Computed values

Within PBEsol ΔSCF on r2SCAN+rVV10 geometries, a C atom (bonded to H, O and 2 C) of intact adsorbed AlMe2(OiPr) on amorphous Al2O3 with 7.2 F per nm² (coverage 0.90 per nm²) (remark: not checked against measurements; one small patch, and a learned potential made the glass; the surface is metastable, as it has a lower form; a bond of the surface opens) is found to have a C 1s core-level shift with respect to C bound to H, O and 2 C in gas-phase dimethylaluminum isopropoxide of 0.76 eV.
Within HSE06 ΔSCF on r2SCAN+rVV10 geometries, a C atom (bonded to 3 H and N; one of 8 alike) of intact adsorbed Zr(NMe2)4 on adsorbate-free β-Si3N4(0001) (coverage 0.67 per nm²) (remark: not checked against measurements; the surface is metastable, as it has a lower form; partly dissociated, with a bond stretched by over 18%) is found to have a C 1s core-level shift (CLS) vs. gas-phase Zr(NMe2)4 C bonded to 3 H and N, mean of 8 alike atoms of 0.36 eV.
A C atom (bonded to 4 Si at 1.87 to 1.89 Å; 4.9 Å from the defect's centre; 3.9 Å into the 4H-SiC from the interface at the Si face (0001) of 4H-SiC) at interstitial H (charge -1; 7.0 Å into the 4H-SiC from the interface at the C face (000-1) of 4H-SiC) in a stack of model 3 of a 4H-SiC slab with SiO2-covered polar surfaces was studied in r2SCAN ΔSCF on HSE06 geometries (remark: atoms' shifts narrowly missed their lab check; one small model of the interface), where its ΔBE (C 1s, same atom, with defect minus without) equals -0.32 eV.
Within r2SCAN ΔSCF on r2SCAN+rVV10 geometries, a C atom (in C5HF6O2; bonded to O and 2 C; one of 2 alike) of reacted hexafluoroacetylacetone (enol) (split into C5HF6O2 (on Si) and H (on O)) on dried amorphous SiO2 substrate with exposed, strained silicon sites and 1.4 × 10¹⁴ free OH groups per cm² (coverage 0.69 per nm²) (remark: not checked against measurements; one small patch, and a learned potential made the glass; the surface is metastable, as it has a lower form; other products may be lower) is found to have a core-level C 1s binding-energy shift (relative to C bonded to O and 2 C in gaseous Hhfac, a mean over 2 such atoms) of -0.61 eV, an initial-state part of the C 1s shift (relative to C bonded to O and 2 C in gaseous Hhfac, a mean over 2 such atoms) of -0.11 eV and a final-state (screening) part of the C 1s shift (relative to C bonded to O and 2 C in gaseous Hhfac, a mean over 2 such atoms) of -0.50 eV.
Within PBEsol ΔSCF on r2SCAN geometries, As on Si's site next to interstitial F in 4H-SiC [P63mc] (4H polytype, charge 0, on the Si site with 4 C at 1.88 to 1.89 Å, atom: C with 3 Si at 1.85 to 1.96 Å, 1 As at 1.95 Å and 1 F at 2.26 Å, 2.0 Å from the defect) (remark: such values missed their lab check) is found to have a C 1s XPS chemical shift vs. the equivalent site in the defect-free crystal of 0.50 eV and a C 1s core-level binding energy shift relative to the average over C sites in the perfect crystal of 0.47 eV.
A C atom (bonded to 3 H and Al; one of 2 alike) of intact adsorbed AlMe2(OiPr) on surface-fluorinated (-111)-oriented monoclinic HfO2 (fluorine areal density 18.3 nm⁻²) (coverage 0.76 per nm²) was studied in r2SCAN ΔSCF on r2SCAN+rVV10 geometries (remark: not checked against measurements; the surface is metastable, as it has a lower form; a bond of the surface opens), where its C 1s core-level shift with respect to C bound to 3 H and Al in gaseous dimethylaluminum isopropoxide equals -0.12 eV, its initial-state part of the C 1s shift (relative to C bonded to 3 H and Al in gaseous AlMe2(OiPr)) equals 0.80 eV and its screening contribution to the C 1s CLS vs. C bonded to 3 H and Al in gas-phase dimethylaluminum isopropoxide equals -0.92 eV.
Within HSE06 ΔSCF on r2SCAN+rVV10 geometries, a C atom (bonded to 3 H and N; one of 4 alike) of intact adsorbed SiMe2(NMe2)2 on ZrO2(-111) (monoclinic, clean surface) (coverage 0.75 per nm²) (remark: not checked against measurements) is found to have a C 1s binding energy shift relative to C bonded to 3 H and one N in gas-phase SiMe2(NMe2)2 of -0.02 eV.
A C atom (bonded to H, 2 C and Ru; one of 7 alike) of intact adsorbed Ru(EtCp)2 on clean Ir(111) (coverage 0.98 per nm²) was studied in RPBE ΔSCF on r2SCAN+rVV10 geometries (remark: not checked against measurements; partly dissociated, with a bond stretched by over 18%; at best metastable, as a reacted form is lower), where its core-level C 1s binding-energy shift (relative to C bonded to H, 2 C and Ru in gaseous Ru(EtCp)2, a mean over 7 such atoms, after adding the adsorbate-free surface's work function) equals 0.29 eV.
A C atom (in CH3O; bonded to 3 H and O) of reacted HCHO (turned into CH3O (with H from the slab, on Si)) on Si0.5Ge0.5(100)-(2×1), with one H on each dimer atom (coverage 0.82 per nm²) was studied in HSE06 ΔSCF on r2SCAN+rVV10 geometries (remark: not checked against measurements; one random arrangement of the alloy; other products may be lower), where its C 1s core-level shift with respect to gaseous HCHO (its C bound to 2 H and O) equals -3.78 eV.
Within HSE06 ΔSCF on r2SCAN+rVV10 geometries, a C atom (in C6H16NSi; bonded to 3 H and C; one of 4 alike) of reacted SiH3(NiPr2) (split into C6H16NSi (on Ga and O) and H (on Ga)) on bare β-Ga2O3(010) (coverage 0.73 per nm²) (remark: not checked against measurements; the surface is metastable, as it has a lower form; other products may be lower) is found to have a C 1s core-level shift with respect to C bound to 3 H and another C in gaseous SiH3(NiPr2) of 0.49 eV.
A C atom (bonded to H, C and N; one of 2 alike) of intact adsorbed imidazole on Mo(110) with half a monolayer of O adsorbed at three-fold hollows in a (2×1) pattern (coverage 0.89 per nm²) was studied in RPBE ΔSCF on r2SCAN+rVV10 geometries (remark: not checked against measurements; at best metastable, as a reacted form is lower), where its core-level C 1s binding-energy shift (relative to C bonded to H, C and N in gaseous imidazole, a mean over 2 such atoms, after adding the adsorbate-free surface's work function) equals -0.56 eV.
Within r2SCAN ΔSCF on r2SCAN+rVV10 geometries, a C atom (in C2H5; bonded to 3 H and C, and to Al of the surface) of reacted ZnEt2 (split into C2H5Zn (on F) and C2H5 (on Al)) on AlN(0001) with a 3:4 ratio of adsorbed F to top-layer Al (coverage 1.00 per nm²) (remark: not checked against measurements; the slab has an unscreened polarization field; other products may be lower) is found to have a core-level C 1s binding-energy shift relative to C bonded to 3 H and C in gaseous ZnEt2 of 0.46 eV, an initial-state part of the C 1s shift (relative to C bonded to 3 H and C in gaseous ZnEt2) of 2.01 eV and a screening contribution to the C 1s CLS vs. C bonded to 3 H and C in gas-phase diethylzinc of -1.55 eV.
Within RPBE ΔSCF on r2SCAN+rVV10 geometries, a C atom (in C3H9Si; bonded to 3 H and Si) of the adsorbed product of the step SiMe3(NMe2) → SiMe3* + NMe2* on clean Ru(0001) (coverage 0.99 per nm²) (remark: not checked against measurements; the product may have lower forms) is found to have a core-level C 1s binding-energy shift (relative to C bonded to 3 H and Si in gaseous SiMe3(NMe2), after adding the adsorbate-free surface's work function) of -1.04 eV.